First-principles data

Calculations on FeMgP (P4/nmm, no. 129) with r2SCAN+rVV10 yield an enthalpy of formation of -0.5 eV/atom. Calculations on Al(OH)F2 (C2/m) with r2SCAN meta-GGA yield a mass density of 2.50 g/cm^3, an energy above the convex hull of competing phases of 23 meV per atom and a cohesive energy per atom of 5.02 eV/atom.